DFT results

Formula, Space group, System, Theory, Remark, Result, experiment
ordered W₀.₂₅Mo₀.₇₅, "P2/m, no. 10", (001) in-plane biaxial strain of +1.5%, DFT-LDA, -, density of states within about 0.2 eV of the Fermi level 0.599 states/eV per atom, -
Ca₂O₆RuSn, "P4/mmm, no. 123", at the lattice parameters of Pb₂RuSnO₆, SCAN, "doubtful: a missing or small moment may come from starting with too little spin, or none", density of states within about 0.2 eV of the Fermi level 0.486 states/eV per atom; largest spin moment on one atom 0.000 μB, -
BaHfZn₂, "P4/mmm, no. 123", uniaxial strain ε = +2% along [110], DFT-LDA, -, density of states within about 0.2 eV of the Fermi level 0.677 states/eV per atom, -
YO, F-43m, -, SCAN, -, density of states within about 0.2 eV of the Fermi level 0.738 states/eV per atom; mean Fermi velocity 4.003 10⁵ m/s, -
C₃Ge₂, "R3m, no. 160", at the lattice parameters of Si₂C₃, DFT-LDA, -, density of states within about 0.2 eV of the Fermi level 0.129 states/eV per atom, -
Ag₃Cu₃Sn₂, "P4mm, no. 99", "under biaxial strain of -4.5% in the (001) plane, other dimensions fixed", r²SCAN, -, "density of states within about 0.2 eV of the Fermi level 0.254 states/eV per atom; energy relative to the unstrained cell 50.33 meV/atom; mean in-plane stress, positive in tension -11.99 GPa", -
ordered Ga₀.₈In₀.₂N, "R3̄m, no. 166", at the lattice parameters of Sc₄InN₅, GGA-PBEsol, -, density of states within about 0.2 eV of the Fermi level 0.201 states/eV per atom, -
ordered PtNiGe₀.₅Si₁.₅, "Pm, no. 6", uniaxial strain ε = +2% along [100], WC, -, density of states within about 0.2 eV of the Fermi level 0.258 states/eV per atom, -
TaNbTe4, -, sheet, GGA-PBEsol, -, density of states within about 0.2 eV of the Fermi level 0.937 states/eV per atom, -
B₂C₂MnNi₃, "P6̄m2, no. 187", -, GGA-PBEsol, -, density of states within about 0.2 eV of the Fermi level 0.574 states/eV per atom; spin polarisation near the Fermi level 20.88 %, -
HfZr4CN4, R-3m, +1% biaxial strain in the (11-20) plane, DFT-LDA, -, "density of states within about 0.2 eV of the Fermi level 0.303 states/eV per atom; energy relative to the unstrained cell 3.799 meV/atom; mean in-plane stress, positive in tension 5.323 GPa", -
Fe₅Pt₂Ru, "Cmmm, no. 65", -, r²SCAN, -, density of states within about 0.2 eV of the Fermi level 0.968 states/eV per atom; spin polarisation near the Fermi level -46.70 %; largest spin moment on one atom 3.089 μB, -
HfTa, "P4/mmm, no. 123", -, GGA-PBEsol, -, density of states within about 0.2 eV of the Fermi level 1.405 states/eV per atom, -
Al₄Au, "Ccce, no. 68", -, RPBE, -, density of states within about 0.2 eV of the Fermi level 0.331 states/eV per atom, -
IrNb, "Pmma, no. 51", -, GGA-PBEsol, -, "density of states within about 0.2 eV of the Fermi level 0.982 states/eV per atom; Drude plasma energy (mean over directions) 6.448 eV; resistivity times mean free path, ρλ (mean over directions) 6.815 10⁻¹⁶ Ω m²", -
InPd₂Sr₂, "C2/c, no. 15", -, DFT-LDA, -, density of states within about 0.2 eV of the Fermi level 0.436 states/eV per atom, -
ordered NbS₀.₅Se₁.₅, "P3m1, no. 156", -, rVV10, -, density of states within about 0.2 eV of the Fermi level 0.931 states/eV per atom, -
L10 FeNi, "P4/mmm, no. 123", "under biaxial strain of +1% in the (001) plane, other dimensions fixed", GGA-PBEsol, -, "density of states within about 0.2 eV of the Fermi level 0.637 states/eV per atom; mean Fermi velocity 4.578 10⁵ m/s; spin polarisation near the Fermi level -39.36 %; largest spin moment on one atom 2.575 μB; energy relative to the unstrained cell 2.963 meV/atom; mean in-plane stress, positive in tension 4.371 GPa", "unstrained Fe0.5Ni0.5 (alloy, Fm-3m): ordered moment = 2.6 μB (for Fe, neutron diffraction and magnetometry)"
O₂PbRuSe, "P4/mmm, no. 123", at p = 15 GPa, LAK, -, density of states within about 0.2 eV of the Fermi level 0.746 states/eV per atom, -
cubic perovskite BaRuO3, Pm-3m, at 2 GPa, optB86b-vdW, -, density of states within about 0.2 eV of the Fermi level 0.680 states/eV per atom; spin polarisation near the Fermi level 1.89 %; largest spin moment on one atom 0.795 μB, -
AgSn2Sb2, P-3m1, at 2 GPa, GGA-PBEsol, -, density of states within about 0.2 eV of the Fermi level 0.479 states/eV per atom, -
AuTlSe2, I-4m2, "+1% biaxial strain in the (001) plane, other dimensions held", LAK, -, density of states within about 0.2 eV of the Fermi level 0.740 states/eV per atom; mean Fermi velocity 3.768 10⁵ m/s, -
ordered Hf₀.₅Zr₀.₅AsBr, -, 2D sheet, GGA-PBEsol, doubtful, density of states within about 0.2 eV of the Fermi level 0.206 states/eV per atom, -
AlBSF4, F-43m, -, GGA-PBEsol, doubtful, density of states within about 0.2 eV of the Fermi level 0.054 states/eV per atom, -